Within r2SCAN+D3(BJ), Bi2TeSe3Cl8 (P1) (remark: doubtful) is found to have an electron effective mass of 3.34 m_e.